We ran PET-OMat-S (machine-learned potential) on a neutral missing ruthenium atom (VRu) in ScZrRuAg (space group #99) (32-atom supercell, elemental reference states) and found that its formation energy is 2.02 eV.